Computed values

Task: estimate the r2SCAN meta-GGA result for VCoNiSi3 [R3m] (+3.6% uniaxial strain along [0001]).
Answer: average strain perpendicular to the loading direction -0.827 %